First-principles data

We ran r2SCAN+rVV10 on W_ML/Mo(110) (pseudomorphic) (remark: the added element's arrangement is assumed) and found that its mean d-band energy of surface-layer W relative to the Fermi energy is -0.01 eV.